crystal; space group; system; experiment; theory; remark; result
WMoS2Se2; P-3m1; iron on the tungsten site, 1 of 6 replaced; -; PBE+D3(BJ); doubtful: the moment doesn't fit the electron count, so bands are partly filled on this k-mesh; "total magnetic moment per cell 2.114 Bohr magnetons; maximum spin magnetic moment on a single atom 1.373 Bohr magnetons"
Ca2AgZn; Amm2; -; -; DFT-PBE; doubtful: it includes the strain energy of another functional's geometry; ΔH_f -0.25 eV/atom
Sn2SiGeO8; Immm; -; -; DFT (LDA); -; electron effective mass 0.24 m₀
Sr4TeSe3; Pm-3m; -; -; DFT-PBE; -; average volume per atom 33.3 A^3/atom
monoclinic HfO2; P21/c; -; band gap 5.8 eV (monoclinic); HSE06@PBE; -; "theoretical max. energy gap near E_F 5.841 eV; theoretical energy gap between occupied and unoccupied states 5.841 eV"
PtPdSi2; Pmn21; -; -; PET-OMat-S (machine-learned potential); -; "modulus of rigidity (Hill average) 64.87 GPa; E_VRH 171.1 GPa"
In4Te2SeS; P3m1; -; -; PBE+D3(BJ); -; "cell parameter a 4.149 Å; unit cell dimension c 16.95 Å"
BiSc3Se2Te3S; -; 2D form; -; DFT-HSE06; doubtful; E_vac − E_VBM 6.32 eV
SrCaGe; Pnma; (100)-oriented surface, t_film = 8.2 Å; -; PET-MAD-S 1.6 (machine-learned potential); -; surface energy γ 0.72 J m⁻²
K4Ta2Sb2O11N; P4mm; middle dopant pair; -; DFT-PBEsol; -; "cell parameter a 7.968 Å; unit cell dimension c 8.028 Å; closest separation of the N atom pair 3.966 Å"
PdAu; Pm-3m; (110)-oriented surface, t_film = 6.8 Å; -; DFT-PBE; -; electron work function 5.31 eV
Ag2In5; C2/m; (100)-oriented surface, t_film = 10.0 Å; -; DFT (LDA); -; theoretical band gap E_g 0.00 eV
PtGe2; -; slab model of the (010) surface, approximately 12 Å thick, with Pb on the outermost Ge sites; -; DFT-r2SCAN; -; mean density of states in a window of roughly ±0.2 eV centred on E_F 0.474 states/eV per atom
O3-type NaCrS2; R-3m; (11-20) surface, 3.5 Å film; -; PET-OMat-S (machine-learned potential); -; surface energy γ 0.47 J m⁻²
ordered Sc0.5Al0.5N; P-4m2; -; -; revTPSS; -; electron effective mass 0.58 m₀
boehmite (HAlO2); Cmc21; 2D form, 2L; -; r²SCAN+rVV10; -; CBM depth below vacuum 0.88 eV
WAsBr; Pm; -; -; rev-vdW-DF2; -; average volume per atom 21.1 A^3/atom
geikielite (MgTiO3); -; niobium on the titanium site, Nb doping level: 25%; -; DFT (LDA); -; "total magnetic moment per cell 1 Bohr magnetons; maximum spin magnetic moment on a single atom 0.335 Bohr magnetons"
BaSrTi2O6; P4mm; neutral oxygen vacancy (site 2 of 4), 30 atoms/cell; -; DFT-PBE; doubtful: the moment doesn't fit the electron count, so bands are partly filled on this k-mesh; "total magnetic moment per cell 1 Bohr magnetons; maximum spin magnetic moment on a single atom 0.090 Bohr magnetons"
LiNiO2; I41/amd; zinc on the lithium site, 1 of 8 replaced; -; DFT-r2SCAN; -; mean density of states in a window of roughly ±0.4 eV centred on E_F 0.296 states/eV per atom
Hf3ZrS5Se3; Pm; -; -; r²SCAN+D3(BJ); -; electron effective mass 0.51 m₀
YIn2GaN4; Cm; (010)-oriented surface, t_film = 7.1 Å; -; r²SCAN+D3(BJ); -; E_vac − E_VBM 4.61 eV
ordered SnSe0.5S1.5; P-3m1; 2D form, 3L; -; DFT (LDA); -; E_vac − E_VBM 6.57 eV
Sn3PtSe4S4; C2/m; -; -; WC; doubtful: the gap is so narrow that the bands may be inverted; directional harmonic mean hole mass ⟨1/m_h*⟩⁻¹ 0.823 m₀
In3GaTe2Se2; Cm; 2D form, 1L; -; PBE+D3(BJ); -; cleavage energy E_cl 0.28 J m⁻²
AgAlTe2; I-42d; (110) surface, 13.2 Å film; bulk AgAlTe2 (chalcopyrite, I-42d): band gap 2.35 eV; HSE06@PBE; -; theoretical band gap E_g 2.11 eV
AuIn; Pm; -; AuIn (phase not stated): formation enthalpy -10.8 kcal/mol, or -0.234 eV/atom (298.15 K); DFT (LDA); -; ΔH_f -0.12 eV/atom
ordered Sn0.5Si0.5C; P3m1; -; -; PET-OMAD-S (machine-learned potential); without LO-TO splitting; highest-frequency Γ mode without LO–TO splitting 827 1/cm
TaNiAl2; I-4m2; -; -; EAM (force field); doubtful: it relaxed to a cell whose proportions differ from the given one's by over 8%; average volume per atom 15.2 A^3/atom
MgEu; Pm-3m; (110)-oriented surface, t_film = 11.3 Å; -; DFT-PBE; doubtful; "mean density of states in a window of roughly ±0.2 eV centred on E_F 1.626 states/eV per atom; spin polarization around the Fermi energy 48.38 %"
h-TiAl2; -; -; -; DFT-PBEsol; doubtful: it includes the strain energy of another functional's geometry; ΔH_f -0.43 eV/atom
Pt4SSe7; -; neutral Pt vacancy (site 3 of 3) in a sheet, 24-atom cell, from the pure elements; -; DFT-PBE; -; E_f 3.41 eV